In<sub>3</sub>SiSr<sub>4</sub> (Pmm2) by r2SCAN meta-GGA → log moment slope with log volume 0.29, hydrostatic bulk modulus 32.4 GPa
C13H7Cl2F4Hg2NO2 (P21) by r²SCAN+rVV10 → energy above hull 427 meV/atom, cohesive energy 4.68 eV/atom, density 3.34 g/cm³, formation energy with spin-orbit coupling -0.331 eV/atom
Cs<sub>2</sub>PbS<sub>4</sub>Th (P2/m) by r²SCAN+rVV10 → nearest neighbours (Th–S) 2.76 Å, nearest neighbours (Pb–S) 2.98 Å, nearest neighbours (Cs–S) 3.42 Å
NaAgRuF6 (P-31c) by r2SCAN meta-GGA → volume 14.6 Å³/atom
CaFeGe<sub>2</sub> (P2<sub>1</sub>/m) by r2SCAN meta-GGA → largest spin moment within a sphere 2.36 μB
F<sub>6</sub>PuRu (P-1) by r2SCAN meta-GGA → net moment 0.00 μB/atom
AuF<sub>5</sub>Pd (C2/c) by r²SCAN shifted to the HSE06 gap → calculated onset above band gap 0.04 eV, onset of direct absorption at 10 per μm 1.94 eV, direct absorption at 589 nm 46 per μm, efficiency of an ideal solar cell 0.5 μm thick by direct absorption 27.8 %
CsLuS<sub>2</sub> (R-3m) by r²SCAN+rVV10 → hole mass (in the ab plane) 0.61 m_e, hole mass (along c) 5.0 m_e
ZrNiZn4 (Pmma) by r2SCAN meta-GGA → shear modulus 49.4 GPa, Young's modulus 131 GPa, Poisson ratio 0.32, density 7.68 g/cm³, hydrostatic bulk modulus 123 GPa, universal anisotropy index 2.7
Mo<sub>2</sub>Si<sub>6</sub>V (C222) by r2SCAN meta-GGA (remark: metallic, and in good metals electrons carry most of the heat) → electronic thermal conductivity by Wiedemann Franz at 300 K 20 W/(m K), bulk over shear modulus 1.21, longitudinal sound speed 8.60 km/s, transverse sound speed 5.40 km/s, mean sound speed 5.94 km/s, Debye temperature 751 K, minimum lattice thermal conductivity 1.9 W/(m K)
Ge<sub>2</sub>SbTe<sub>3</sub>Y<sub>6</sub> (C2/m) by r²SCAN+rVV10 → resistivity times mean free path along worst axis 48.2 ×10⁻¹⁶ Ω m²
IrMg<sub>2</sub>Zn<sub>2</sub> (C2/c) by r2SCAN meta-GGA → states at Fermi level with spin-orbit coupling 0.41 per eV per atom, cohesive energy with spin-orbit coupling 2.83 eV/atom
Co<sub>3</sub>Ge<sub>2</sub>Zr<sub>2</sub> (R3m) by r2SCAN meta-GGA → electrons per atom (filled shells, Ge 4p) 3.2, band centre from the Fermi level (filled shells, Ge 4p) -3.60 eV
Al<sub>2</sub>RaSe<sub>4</sub> (I422) by r²SCAN+rVV10 shifted to the HSE06 gap → refractive index at long wavelengths 2.19, electronic permittivity 4.80, refractive index at 589 nm 2.28, birefringence at long wavelengths 0.063, birefringence at 589 nm 0.072, Abbe number 20
AcEuS<sub>2</sub> (P4/mmm) by r²SCAN+rVV10 → nearest neighbours (Ac–S) 2.99 Å, nearest neighbours (Eu–S) 2.99 Å
F<sub>4</sub>Sb (P2<sub>1</sub>/c) by r²SCAN+rVV10 → nearest neighbours (Sb–F) 1.86 Å